Computed values

Q: What does DFT (r2SCAN) give for a Si dangling bond (backed by three Si) with added F near the interface of SiO2 on Si0.75Ge0.25(001) strained to Si (0.8 angstroms inside the Si0.75Ge0.25 from interface 2) (remark: one site in one model; shallow levels aren't counted; a lower structure may be missing)?
A: The stable charge state across the Si0.75Ge0.25 band gap is 0.00 e.